DFT results

When the vacancy-Mg pair (V_C–Mg_Si) in 4H-SiC (on the hexagonal site of C and the quasi-cubic site of Si, magnetic moment 1 μB at charge -1 and 0 μB at charge -2, metastable configuration at charge -1) is calculated with HISS (remark: this method missed its lab check), the transition level above valence band (-1/-2) is 3.25 eV and the transition level below conduction band (-1/-2) is 0.43 eV. We ran RPBE on rescaled rev-vdW-DF2 geometries on Mg in place of one Co atom 0.9 Å below the Co/Si-terminated CoSi(100) surface (Mg relaxes off the site) (remark: the same calculation in rev-vdW-DF2 missed its lab check on pure metals; the clean slab may be magnetic) and found that its substitution energy (Mg taken from solid Mg, Co returned to ferromagnetic solid Co) is 0.76 eV. When the Si(NHSiH₃)₂(NH₂)-NHSiH₃ + H2O reaction in aqueous solution (Si–N cleavage, silicon nitride cluster model) (associative reaction in pure water with 3 more waters included explicitly) is calculated with ωB97M-V/SMD//B3LYP-D4 (remark: this method missed its lab check; ωB97M-V's Si-N barriers are far below those from measured etch rates), the gas-phase electronic part of the Gibbs energy barrier at 25 °C is 34.6 kJ/mol, the continuum solvation part of the Gibbs energy barrier at 25 °C is -6.4 kJ/mol, the zero-point part of the Gibbs energy barrier at 25 °C is 9.5 kJ/mol, the thermal enthalpy part of the Gibbs energy barrier at 25 °C is -2.9 kJ/mol and the entropic (-TΔS) part of the Gibbs energy barrier at 25 °C is 51.1 kJ/mol. We ran HSE06 on r²SCAN geometries on an O atom (bonded to 1 In, 1 Ga and 1 Zn; to 1 In, 1 Ga and 2 Zn without the defect; 2.84 Å from the defect) at an O vacancy (charge +2; the missing O was bonded to 1 Ga and 2 Zn; nearest metals Ga at 2.0 Å, Ga at 3.0 Å, Zn at 3.0 Å, Zn at 3.0 Å and Ga at 3.1 Å) in a-InGaZnO₄ model prepared by cooling at 270 K/ps (remark: such values missed their lab check; a learned potential made the glass; includes a lasting rearrangement of the glass) and found that its quadrupole coupling C_Q of ¹⁷O is 4.89 MHz. When the O-Zr pair (Oᵢ–Zr_Hf) in monoclinic HfO₂ (space group #14) (charge -2, atom: O with 1 Zr at 2.08 Å, 2 Hf at 2.11 to 2.17 Å and 6 O at 2.34 to 2.70 Å, part of the defect) is calculated with r²SCAN ΔSCF (remark: such values missed their lab check), the core-level O 1s binding-energy shift (relative to the mean over O's sites in the perfect crystal) is -1.53 eV, the initial-state part of the O 1s shift (relative to the mean over O's sites in the perfect crystal) is -1.30 eV and the final-state (screening) part of the O 1s shift (relative to the mean over O's sites in the perfect crystal) is -0.23 eV. When the reaction Ru(EtCp)2 → C14H17Ru* + H* (by C-H scission, and then H2O leaves to the gas; Ru(EtCp)2 = bis(ethylcyclopentadienyl)ruthenium) at a full inhibitor layer of aniline (bound by aniline + OH* → C6H6N* + H2O; 4.2 per nm²), less one molecule per cell, on Cu native-oxide surrogate, Cu₂O(100) with 5.6 bridging OH per square nanometer (A = 1.43 nm², P = 10 Pa) is calculated with transition-state theory on HSE06-D3(BJ)//r²SCAN+rVV10 (remark: not checked against measurements; with estimated vibrations), the Arrhenius activation energy of desorption of the gaseous product (250 °C) is 1.06 eV and the log10 of the rate constant of desorption of the gaseous product in s⁻¹ (250 °C) is 6.2. We ran optB88-vdW//r²SCAN+rVV10 on (1,3-cyclohexadiene)(p-cymene)ruthenium adsorbed on a full inhibitor layer of butanethiol (bound by BuSH → C4H9S* + ½ H2; 5.7 per nm²) on bare Ru(0001) surface (1.57 nm² periodic slab model) (remark: not checked against measurements) and found that its molecular adsorption energy (negative if bound) is -0.89 eV. When the etch step *CuCl + *Cl → CuCl2(g) (the Cu is an adatom, and takes Cl from the terrace) on Cu(111) with 1.1 Cl/nm² on the terrace (in-plane supercell area: 0.88 nm2) is calculated with r²SCAN+rVV10 (remark: the open-shell product is less sure), the zero-point correction to the reaction energy (to the separated products) is -0.02 eV. We ran transition-state theory on HSE06-D3(BJ)//r²SCAN+rVV10 on the reaction Ru(tmm)(CO)3 → Ru(tmm)(CO)2* + CO (Ru(tmm)(CO)3 = tricarbonyl(trimethylenemethane)ruthenium) at a full inhibitor layer of pyridine (bound by pyridine + H* → C5H6N*; 1.4 per nm²), less one molecule per cell, on non-crystalline TiO₂ with 4.1 surface OH groups per square nanometer (A = 1.46 nm², P = 10 Pa) (remark: not checked against measurements; an unconfirmed saddle; one patch of a glass that a learned potential made; with estimated vibrations) and found that its log10 of the rate constant of the reaction from the adsorbed state in s⁻¹ (250 °C) is -4.5. We ran ωB97M-V//ωB97X-D3(BJ) on gaseous AlCl(OH2) (name: aquachloroaluminium) and found that its Al 3s share of the orbital emptied by vertical ionization is 62 %, its Cl 3p share of the orbital emptied by vertical ionization is 18 %, its Al 3p share of the orbital emptied by vertical ionization is 13 % and its root-mean-square radius of the orbital emptied by vertical ionization is 1.8 Å. When the gas-phase ligand-exchange reaction MoCl₅ + SiH₃N(CH₃)₂ → Mo(N(CH₃)₂)Cl₄ + SiH₃Cl is calculated with ωB97M-V//ωB97X-D3(BJ) (remark: not checked against measurements), the activation enthalpy at 298 K (from separated reactants, doublet path) is 0.6 kJ/mol. We ran transition-state theory on ωB97M-V//r²SCAN+rVV10 on the reaction N-H* + Hf(OtBu)4 → N-Hf(OtBu)3* + tBuOH (Hf(OtBu)4 = tetrakis(tert-butoxo)hafnium) at a full inhibitor layer of butanal (bound by butanal → C4H8O*; 0.9 per nm²) on amorphous Si3N4 with 4.3 NH2 and 4.3 NH per nm² (1.16 nm² cell, gas at 10 Pa) (remark: not checked against measurements; its edge-sharing tetrahedra may be unusually reactive; one patch of a glass that a learned potential made; the separated products may be too high; the slab has a lower form; with estimated vibrations) and found that its log10 of the rate constant of desorption of the gaseous product in s⁻¹ (250 °C) is 12.1. We ran RPBE//rev-vdW-DF2 on the reaction Mo(CH2CHCH2)Cp(CO)2* + O* → Mo(cyclo[CCHCHCHCH])(CH2CHCH2)(CO)2* + OH* on Mo(110) (remark: this method puts whole depositions too far uphill) and found that its reaction energy (each species adsorbed separately) is 0.50 eV. When the gas-phase dissociative ionization e⁻ + AlH(NH3) → AlH⁺ + NH3 + 2 e⁻ is calculated with CCSD(T)//ωB97X-D3(BJ) (remark: not checked against measurements), the thermochemical threshold energy at 0 K is 8.80 eV. When the recoil ejection of Cl from the surface of Cl-terminated Si(100)-(2×1) (one Cl per dimer atom) (single trajectory, topmost Cl bonded to 1 surface Si atom and given 5.107 eV of kinetic energy along the outward normal, 1.18 nm² supercell, T = 0 K) is calculated with r²SCAN molecular dynamics, the force pulling the Cl back (at 10.14 fs) is 2.73 eV/Å, the force pulling the Cl back (at 22.52 fs) is 2.41 eV/Å, the force pulling the Cl back (at 38.04 fs) is 1.89 eV/Å, the force pulling the Cl back (at 58.66 fs) is 1.01 eV/Å and the force pulling the Cl back (at 82.51 fs) is 0.36 eV/Å. We ran PBEsol on r²SCAN+rVV10 geometries on an unsupported (1̄11) nanosheet comprising 6 cationic layers of m-Hf₀.₅Zr₀.₅O₂ (P21/c) (Hf and Zr in alternate planes, bare, doped with 1 Ti for Hf per 44 Å² cell, dopants in the middle layers) (remark: not checked against measurements) and found that its solution energy (taking up rutile TiO2 and giving off monoclinic HfO2) is 0.301 eV per Ti and its magnitude of the change on doping in the vacuum-level step is 0.10 eV. When the aqueous ligand substitution [MoO₃(OH)]⁻ + C₂H₅NO₂ → [MoO₃(C₂H₄NO₂)]⁻ + H₂O (ligand, in any protonation state: acetohydroxamate) is calculated with PBE0-D3(BJ)/SMD//B3LYP-D4 with 12 explicit outer waters (remark: not checked against measurements, and ωB97M-V/SMD's mean absolute error on binding constants is 1.8 log units), the log10 of the equilibrium constant at 25 °C is 1.4. When N on O's site in amorphous In-Zn oxide (In:Zn = 5:1) is calculated with DD-PBE0 (remark: a learned potential made the glass; not checked against measurements, and a related check on crystals missed), the standard deviation over sites of the transition level (+1/-1) is 0.30 eV and the standard deviation over sites of the transition level above valence band (+1/-1) is 0.37 eV. We ran RPBE on Σ5 (310)[001] symmetric tilt grain boundary in fcc Al (remark: the same calculation in r2SCAN missed its lab check) and found that its grain boundary energy is 0.465 J/m². We ran ωB97M-V//ωB97X-D3(BJ) on gaseous RhH2Cl (name: chlorodihydridorhodium) (remark: a species has a lower, rearranged form; a ground state's spin is unsure) and found that its change in the cation's energy on relaxing from the neutral's geometry (the cation is rearranged) is -0.38 eV. We ran r²SCAN (VASP) on P on Ge's site at the extrinsic stacking fault on (111) in Ge (space group #227) (q = 0, including its carrier, as in heavily doped material) and found that its Bader charge of P (on the site nearest the fault plane) is -0.6 e, its shortest P-Ge distance (on the site nearest the fault plane) is 2.420 Å, its displacement of P off its site (on the site nearest the fault plane) is 0.01 Å, its Bader charge of P (far from the fault) is -0.6 e, its shortest P-Ge distance (far from the fault) is 2.431 Å and its displacement of P off its site (far from the fault) is 0.00 Å. When (B, Gd)-codoped w-AlN with B on 16.7% and Gd on 16.7% of cation sites (zero external stress, random alloy modelled by one Al₃₂B₈Gd₈N₄₈ SQS) is calculated with LDA (remark: not checked against measurements), the lattice constant a is 3.202 Å and the lattice constant c is 4.851 Å. When the gas-phase dissociative ionization e⁻ + TiCl3(OMe) → TiCl3 + OCH3⁺ (rearranged) + 2 e⁻ is calculated with CCSD(T)//ωB97X-D3(BJ) (remark: not checked against measurements; some of this molecule's thresholds have a large triples correction), the thermochemical threshold energy at 0 K is 11.46 eV. We ran HSE06 on r²SCAN geometries on an O atom (bonded to 1 In, 1 Ga and 1 Zn; 3.39 Å from the defect) at interstitial H (charge -1; as H on metal; nearest metals Zn at 1.6 Å, Zn at 1.7 Å, In at 2.9 Å, In at 3.1 Å and Zn at 3.3 Å) in amorphous In-Ga-Zn oxide (In:Ga:Zn = 2:1:3) (remark: such values missed their lab check; a learned potential made the glass; usually not the lowest form at this charge) and found that its quadrupole coupling C_Q of ¹⁷O is 3.97 MHz.